{"formula": "CuAuF5", "sg": "C2/c", "case": "O dopant on a F site (O(F)) (next to 1 Au), substitution level 1/20", "xc": "r²SCAN+D3(BJ)", "a-axis lattice constant [angstrom]": 6.755, "unit-cell parameter b [angstrom]": 8.073, "cell parameter along the c axis [angstrom]": 6.808, "average distance from the dopant atom to the nearest neighboring atom [angstrom]": 1.911, "atomic volume change ΔΩ/Ω_0 [%]": -1.342}
{"formula": "Zr2PdAu3", "sg": "P4mm", "case": "Li substituting for Pd, 1 in 4", "xc": "DFT (r2SCAN)", "a-axis lattice constant [angstrom]": 3.555, "cell parameter along the c axis [angstrom]": 8.707, "average bond length at the dopant site (10 nearest neighbors) [angstrom]": 2.868, "atomic volume change ΔΩ/Ω_0 [%]": 0.110}
{"formula": "Zr3Al2O", "sg": "P4_132", "case": "S dopant on an O site (S(O)), substitution level 1/4", "xc": "DFT (r2SCAN)", "a-axis lattice constant [angstrom]": 7.466, "average bond length at the dopant site (6 nearest neighbors) [angstrom]": 2.475, "atomic volume change ΔΩ/Ω_0 [%]": 4.048}
{"formula": "Ti2TlC MAX phase", "case": "B dopant on a C site (B(C)), substitution level 1/8", "xc": "DFT (r2SCAN)", "a-axis lattice constant [angstrom]": 3.173, "cell parameter along the c axis [angstrom]": 14.16, "average bond length at the dopant site (6 nearest neighbors) [angstrom]": 2.180, "atomic volume change ΔΩ/Ω_0 [%]": 0.894}